First-principles data

(001) LiTlHgTe<sub>2</sub> surface (C2/m), thickness t = 9.1 Å by HISS (remark: doubtful: it includes the strain energy of another functional's geometry) -> specific surface energy 0.11 J/m²
Y<sub>2</sub>O<sub>3</sub>, (001) slab, thickness ~13 Å, Sc replacing the outermost Y atoms by HISS -> electron affinity χ 1.26 eV
HfZr<sub>12</sub>Zn<sub>3</sub> (P4/mmm) by r²SCAN+D3(BJ)-ATM -> density of states within about 0.4 eV of the Fermi energy 0.961 states/eV per atom
YSc<sub>2</sub>Al<sub>3</sub>N<sub>6</sub> (P-3m1), substitutional hafnium impurity at the scandium site, on 1 of 8 sublattice sites by DFT-r2SCAN -> lattice parameter along the a axis 3.073 Å, lattice parameter c 15.17 Å, average nearest-neighbor distance at the 6-coordinate dopant site 2.187 Å, relative change in volume per atom -0.021 %
Ag<sub>2</sub>HgGeTeSSe<sub>2</sub> (P1) by DFT-PBEsol -> cell volume per atom 26.1 Å3/atom
SnGe<sub>2</sub> (Pmm2) by DFT-r2SCAN -> density of states within about 0.4 eV of the Fermi energy 0.065 states/eV per atom
SrAuSbTe3 (P21/m) by mTASK -> electron effective mass 0.28 m0
Cd<sub>2</sub>HgSeTe<sub>2</sub> (P3m1) by DFT-r2SCAN -> computed energy gap between occupied and unoccupied states 0.154 eV